PBEsol on HSE06 geometries gives a pair made of a Ga-for-In substitution and a N-for-O substitution in bixbyite In2O3 in Ia-3 (charge +2, spin 1/2, on the In site with 6 O at a mean 2.19 Å, about C1 symmetry, nucleus: In with 5 O at 2.10 to 2.17 Å, 3.04 Å from the atom with the most spin) (remark: the isotropic part lacks core polarization) an isotropic part of the ¹¹⁵In hyperfine interaction of 0.53 MHz and a ¹¹⁵In dipolar hyperfine coupling T (A∥ = A_iso + 2T) of 4.97 MHz.